Simulation summary

crystal & system & method & remark & average high-frequency dielectric constant ε$_{∞}$ \\
\hline
(Al, Ta)-codoped t-HfO$_{2}$ (P42/nmc) with dopants on 3.12% and 3.12% of cation sites, respectively & no applied stress, one SQS realization with cell contents Hf$_{30}$AlTaO$_{64}$ & LDA & not checked against measurements; the cell is held, and may deform if free & 5.19 \\
Al,Si-codoped t-Hf$_{0.5}$Zr$_{0.5}$O$_{2}$ (P42/nmc) with 12.5% Al and 6.25% Si on the cation sublattice and 3.12% of O sites vacant for charge compensation & no applied stress, one SQS realization with cell contents Hf$_{13}$Zr$_{13}$Al$_{4}$Si$_{2}$O$_{62}$ & r2SCAN & not checked against measurements; the tetragonal cell is distorted, and is tetragonal only on average & 4.47 \\